Computed values

crystal & symmetry & system & functional & result \\
\hline
Ta$_3$W$_2$ & I4/mmm & Re on the W site, 1 in 10 & DFT-r2SCAN & lattice constant a 3.235 Å; lattice constant c 16.23 Å; mean distance from the doped site to its 8 nearest neighbours 2.776 Å; change in volume per atom -0.378 % \\
HfMoN$_2$ & P$\bar{6}$m2 & - & DFT-r2SCAN & lattice constant a 3.621 Å; lattice constant c 4.438 Å \\
6R-tantalum disulfide & R3m & Nb on the Ta site (site 2 of 2), 25% Nb & r2SCAN+D3(BJ) & lattice constant a 3.343 Å; lattice constant c 35.70 Å; mean distance from the doped site to its 6 nearest neighbours 2.474 Å; change in volume per atom -0.054 % \\
MgCd$_5$Se$_2$Te$_4$ & P3m1 & Br on the Te site (site 3 of 4), 1 in 12 & DFT-r2SCAN & lattice constant a 4.552 Å; lattice constant c 22.20 Å; mean distance from the doped site to its 4 nearest neighbours 2.991 Å; change in volume per atom 1.153 % \\